{"compound": "K2NaYF6", "space_group": "Fm-3m", "method": "r²SCAN", "average Bader volume per K atom [Å3]": 21.2, "average Bader volume per Na atom [Å3]": 7.3, "average Bader volume per Y atom [Å3]": 11.9, "average Bader volume per F atom [Å3]": 17.4}
{"compound": "Sr8AsP3Br4", "space_group": "R-3m, no. 166", "method": "r2SCAN+rVV10 shifted to the HSE06 gap", "refractive index in the long-wavelength limit": 2.27, "electronic contribution to the dielectric constant": 5.16, "refractive index n (λ = 589 nm)": 2.56, "long-wavelength birefringence": 0.020, "birefringence Δn at 589 nm": 0.118, "direct absorption edge (α = 1 μm⁻¹) [eV]": 2.30}